Computed values

## gaseous RhHCl, name: chlorohydridorhodium
binary-encounter-Bethe (BEB) theory on Hartree-Fock orbitals with an ωB97M-V threshold results
remark: not checked against measurements; Hartree-Fock's electronic state may differ from DFT's
peak total electron-impact ionization cross section: 9.29 Å²
electron energy at the peak of the ionization cross section: 74 eV